Computed values

MACE-MPA-0 (machine-learned potential) gives Pb₂SbPO₆ (Pmm2) a cell volume per atom of 15.6 Å³ per atom.
GW (G0W0 from PBE) gives GeS (R3m) a calculated E_gap of 0.64 eV. As measured, GeS (orthorhombic, Pnma) has a band gap of 1.74 eV (4.2 K).